Computed values

* OH-terminated amorphous HfO2 (6.7 OH nm⁻²), full inhibitor layer of CF3COOH (bound by CF3COOH + OH* → C2O2F3* + H2O), 1.19 nm² periodic slab, molecular surface concentration 4.2 nm⁻²: HSE06-D3(BJ)//r2SCAN+rVV10 (remark: r2SCAN+rVV10 missed its lab check on layers' densities and losses; one patch of a glass that a learned potential made) mean energy of reaction per molecule -0.59 eV, reaction energy of putting back the most weakly held molecule 0.00 eV
* Cu (Fm-3m), Mo on Cu's site: PBEsol on r2SCAN geometries (remark: not checked against measurements) solution energy of Mo relative to bulk Mo 1.84 eV
* HNMe2 adsorbed on bare β-Mo2N(001), undissociated, 0.69 molecules/nm²: rev-vdW-DF2 (remark: the same calculation in r2SCAN+rVV10 missed its lab check; the surface is metastable, as it has a lower form) adsorption energy, negative when adsorption is favourable -1.45 eV
* SiF(NHSiH3)3 + H2SO4 reaction leading to SiH3(NH2) + SiF(NHSiH3)2(OS(O)2(OH)) in an aqueous medium, 1 mol dm⁻³ in pure water, undissociated forms, no explicit solvent: ωB97M-V/SMD//B3LYP-D4 (remark: checked against only a few measurements) ΔG at 25 °C -32.9 kJ/mol, electronic energy change of the reaction -39.6 kJ/mol
* wurtzite Al0.75Sc0.25N with Ga on 16.7% of the cation sites, (0001) film at -1% biaxial strain, one quasi-random Al28Sc12Ga8N48 cell: LDA (remark: the same calculation in r2SCAN+rVV10 missed its lab check) kt² 10.9 %
* amorphous 10:1:1 indium-gallium-zinc oxide, In atom (bonded to 6 O; to 5 O without the defect; 2.89 Å from the defect) at interstitial H (charge +1; as a hydroxyl; nearest metals Ga at 2.4 Å, In at 2.6 Å, In at 2.9 Å, In at 3.1 Å and In at 3.3 Å): LAK on r2SCAN geometries (remark: such values missed their lab check, which had only other elements; a learned potential made the glass; includes a lasting rearrangement of the glass) ¹¹⁵In quadrupolar coupling constant C_Q 78 MHz
* (101) surface of α-cristobalite SiO2 with a single-silanol density of 4.9 nm⁻², surface O atom (bonded to H and Si, and to Mo of the adsorbate; donating an H bond to O; 0.1 Å below the adsorbate-free surface's top heavy atom) beside the adsorbed product of the step O-MoCl4* + MeOH → O-MoCl3(OMe)* + HCl (earlier: MoCl5 binds at O-H and loses Cl as HCl), areal coverage of 0.61 per square nanometer: PBEsol ΔSCF on r2SCAN+rVV10 geometries (remark: its lab check passed, but had no case like this; the product may have lower forms) O 1s binding energy (referenced to the vacuum level of the adsorbate-free surface, calibrated to one measured line) 538.92 eV, O 1s binding energy shift relative to the substrate peak 0.98 eV
* V_O-2H complex in a-GaZnO with Ga:Zn = 1:2, Fermi energy set to the CBM, with respect to ½O2 and ½H2: HSE06 (remark: a learned potential made the glass; not checked against measurements) SD of E_form over sites (charge state +2) 0.62 eV, SD of E_form over sites (charge state 0) 0.39 eV
* Ru(0001), with a quarter layer of O in hcp hollows (2×2), C atom (bonded to 3 H and Al; one of 2 alike) of intact adsorbed AlMe2Cl, coverage 0.99 per nm²: r2SCAN ΔSCF on r2SCAN+rVV10 geometries (remark: its lab check passed, but had no case like this) binding energy Eb of the carbon 1s level with respect to the Fermi energy after calibration to one experimental line 282.78 eV
* the gas-phase dissociative electron attachment e⁻ + MoEtCl → MoCl⁻ + C2H5: PBE0-D3(BJ)//ωB97X-D3(BJ) (remark: not checked against measurements; a ground state's spin is unsure) minimum energy thermochemically required for the reaction at 0 K 1.31 eV
* amorphous InGaZnO4 of low density (5.53 g/cm³), O atom (bonded to 2 In, 1 Ga and 1 Zn; 3.06 Å from the defect) at an O vacancy (charge +2; the missing O was bonded to 2 In and 1 Ga; nearest metals In at 2.1 Å, In at 2.5 Å, Ga at 2.6 Å, Ga at 3.2 Å and Zn at 3.6 Å): HSE06 on r2SCAN geometries (remark: such values missed their lab check; a learned potential made the glass; includes a lasting rearrangement of the glass) oxygen-17 quadrupolar coupling C_Q -2.66 MHz
* gas-phase reaction MnCp(CO)2(py) → MnCp(CO)2 + pyridine, py: pyridine: a collision-limit estimate on PBE0-D3(BJ) (remark: not checked against measurements; a ground state's spin is unsure) log10 of an upper bound on the high-pressure rate constant in s⁻¹ at 200 °C 7.9, log10 of an upper bound on the high-pressure rate constant in s⁻¹ at 300 °C 10.1, log10 of an upper bound on the high-pressure rate constant in s⁻¹ at 400 °C 11.7